When the (101) facet of titanium cobalt silicide (TiCoSi) (#62) is calculated with RPBE (remark: on (101), with the saddle 0.28 eV below the gas), the RPBE activation energy for NH₃ dissociation from the gas phase is 0.00 eV.
We ran r2SCAN+rVV10 on barium calcium titanium oxide (Ba₃CaTi₄O₁₂) (#107) and found that its E_form is -3.47 eV/atom.
We ran r2SCAN+rVV10 on AgC₂S₂O₆F₆ (#2) and found that its crystal density is 3.02 g/cm^3, its decomposition energy ΔE_d (compound minus competing phases) is 174 meV atom⁻¹ and its cohesive energy (E_coh) is 4.16 eV/atom.
When BaSiTeO₆ (#149) is calculated with r²SCAN, the crystal density is 5.14 g/cm^3, the decomposition energy ΔE_d (compound minus competing phases) is 18 meV atom⁻¹ and the cohesive energy (E_coh) is 5.18 eV/atom.
We ran derived from HSE06, and from the study of self-trapping (r2SCAN, with the carrier's self-interaction removed), with any spin-orbit correction on Ca3Bi2Ge3O12 (P21/m) and found that its computed band gap (including any spin-orbit correction) minus the self-trapped hole level depth is 2.00 eV.
When calcium lead titanium oxide (CaPb₇Ti₈O₂₄) (#99) is calculated with B3LYP, the E_form is -2.66 eV/atom.
When AgMg2InS4 (Pmn21) is calculated with r²SCAN, the crystal density is 3.51 g/cm^3, the decomposition energy ΔE_d (compound minus competing phases) is 14 meV atom⁻¹ and the cohesive energy (E_coh) is 3.68 eV/atom.
When Sc-site Mn in scandium sulfide (Sc₂S₃) (#70) is calculated with the study of a defect (r2SCAN, against HSE06's band edges), the E_f(defect) at E_F = (E_V + E_C)/2 for the most favorable chemical potentials is 0.34 eV and the mid-gap defect formation energy minimised over sites and allowed chemical potentials is 0.34 eV.
We ran r²SCAN on CaLa₂Bi₂ intermetallic (#127) and found that its average volume per atom is 34.3 Å^3/atom.
When strontium magnesium oxide (SrMg₂O₃) (#71) is calculated with HSE06, the computed E_gap is 4.98 eV.
When the (100) facet of titanium gallium antimonide (Ti₅GaSb₂) (#140) is calculated with r²SCAN, the WF is 4.21 eV.
We ran band alignment (HSE06, as a correction to r2SCAN+rVV10) on the (001) facet of SiAs₄Se₈ (#5) (against: water) and found that its HSE06 driving force for photocatalytic H₂ evolution at pH 7 is -0.09 eV, its HSE06 driving force for water oxidation at pH 7 is 0.51 eV and its minimum HSE06 band-edge margin of the lowest-energy surface for straddling the water redox potentials at neutral pH is -0.09 eV.
When zirconium ruthenium carbide (ZrRu₃C) (#221) (compare: mixture) is calculated with BEEF-vdW, the BEEF-vdW formation energy is -0.334 eV/atom, the standard deviation σ_BEEF of the formation energy E_f is 0.061 eV/atom, the ensemble error estimate for the energy with respect to the mixture of competing phases is 52 meV atom⁻¹ and the ensemble fraction with E < E(competing-phase mixture) is 45 %.
We ran r²SCAN on an interstitial N atom in gadolinium hydride (GdH₂) (#225) and found that its binding energy of a single interstitial N atom is 1.64 eV, its volume change on inserting one N atom is 2.4 Å^3 and its net cell magnetic moment change ΔM for one added N atom is 0.00 μB.
When MgPd14Ga (P4/mmm) is calculated with r²SCAN, the bulk modulus B is 173 GPa.
We ran r2SCAN+rVV10 on the (100) facet of potassium platinum germanide (KPt₄Ge₂) (#136) and found that its WF is 3.18 eV.
We ran r²SCAN on vanadium molybdenum carbide (V₂Mo₂C₃) (#12) and found that its crystal density is 7.40 g/cm^3, its decomposition energy ΔE_d (compound minus competing phases) is 63 meV atom⁻¹, its cohesive energy (E_coh) is 6.56 eV/atom and its DOS at E_F is 0.50 per eV per atom.
We ran r²SCAN on the (0001) facet of indium selenide (In₃Se₂) (#166) and found that its ΔE_ads of undissociated H₂O at the r²SCAN level is -0.37 eV.
When bismuth tantalum niobium oxide (Bi₁₆TaNb₁₅O₆₄) (#1) is calculated with r²SCAN, the net spin moment is 0.00 μ_B/atom.
When the (011̄1) facet of W₂In intermetallic (#164) is calculated with r²SCAN (remark: on (01−11), next to In and W), the dissociation barrier of adsorbed N₂ (r2SCAN) is 1.02 eV and the r2SCAN TS energy for N₂ dissociation relative to the gas-phase molecule and clean surface is 0.202 eV.
When an interstitial Se atom in niobium beryllium silicide (Nb₂Be₃Si) (#69) is calculated with r²SCAN, the binding energy of a single interstitial Se atom is -3.75 eV, the volume change on inserting one Se atom is 21.6 Å^3 and the net cell magnetic moment change ΔM for one added Se atom is 0.00 μB.
We ran r²SCAN on RhCu7 (Fm-3m) and found that its bulk modulus B is 176 GPa.
We ran r2SCAN+U+rVV10 on neodymium chromium oxide (NdCrO₃) (#62) (remark: 4f moments left out) and found that its maximum local magnetic moment is 2.36 μB, its volume magnetization μ_0M is 0.00 T and its energy advantage of parallel spin alignment over the best alternative arrangement is -50 meV per magnetic atom. Measurements on it find an ordered moment of 2.55 μB (for Cr, 4.2 K).
When B2 NiGa is calculated with r²SCAN, the bulk modulus B is 179 GPa.
When lanthanum nickel silicide (LaNi₂Si) (#166) is calculated with r²SCAN, the intrinsic resistivity at 300 K is 16.4 micro-ohm cm.
We ran r²SCAN on the (101) surface of CsAu3Si2 (Pmmn) and found that its WF is 3.51 eV.
When MnCo5Ga2 (I4/mmm) is calculated with r²SCAN, the lowest formation energy of an A_B + B_A antisite defect pair is -0.30 eV.
When copper ruthenium oxide (CuRuO₄) (#65) is calculated with r2SCAN+rVV10, the average volume per atom is 10.0 Å^3/atom.
We ran r²SCAN on the (102) facet of Mn₂Pd₃Sn intermetallic (#12) and found that its WF is 4.37 eV.
We ran evGW0 from r2SCAN on RuGa2 (Fddd) and found that its minimum vertical QP gap in eigenvalue-only self-consistent GW with fixed W (evGW0) is 1.39 eV.
We ran r²SCAN on Ca3Pt4Al7 (C2/m) and found that its ΔE_OOH* (r2SCAN) is 1.70 eV.
When LiMoO3 (Cc) is calculated with r2SCAN+U, the bulk modulus B is 138 GPa.